Computed values

formula & symmetry & functional & bulk modulus [GPa] \\
\hline
GeMgN2 & No. 160 & PET-OMat-S (machine-learned potential) & 125 \\
C2GaGeZr4 & No. 187 & HSE & 147 \\
S6Sn2Zr & No. 148 & rVV10 & 35 \\
BeHgMg2S5TeZn2 & No. 1 & PET-OMAD-S (machine-learned potential) & 62 \\
Ge7SiSn4 & No. 156 & GGA-PBEsol & 56 \\
Zr2TiS2Se4 & P3m1 & rVV10 & 37 \\
In2S3Y & No. 164 & r²SCAN & 48 \\
BaSr2Ca3As6 & R32 & BEEF-vdW & 38 \\